Simulation summary

AlN (aluminum nitride), Hf replacing Al adjacent to a native N interstitial, charge -2, atom: Al with 5 N at 1.94 to 2.02 Å, 1.9 Å from the defect
functional: PBEsol ΔSCF on r2SCAN geometries
remark: such values missed their lab check, which had only other elements
EB(Al 2p) − EB(Al 2p, perfect crystal): -1.25 eV